DFT results

With DFT (r2SCAN), we obtain for neutral Hᵢ in GaAl₆As₇ (I4̄m2) (28-atom cell) a calculated energy separation between the highest filled and lowest empty states of 0.000 eV.
With r2SCAN+rVV10+SOC, we obtain for Sn_In (next to 2 Ca, 8 In and 2 Rh) in CaRhIn₄ (Pmma) (1 in 16) (remark: doubtful: it includes the strain energy of another functional's geometry) a substitutional energy of 0.09 eV.
Calculations on Hf₄FeSi (110) (P4/mcc) (9.0 Å film) with DFT (LDA) yield a workfunction of 2.94 eV.
Calculations on TaNb₂W₃ (110) (P4/mmm) (9.1 Å film) with DFT (r2SCAN) yield a calculated E_g of 0.00 eV.